Computed values

LDA gives monoclinic Mg3ZnSeTe3 (Cm, monoclinic) a calculated band gap of 1.42 eV.